First-principles data

BaSr<sub>3</sub>Mg<sub>2</sub>Sb<sub>4</sub> (#8)
functional: evGW@r2SCAN
calculated smallest direct gap: 1.929 eV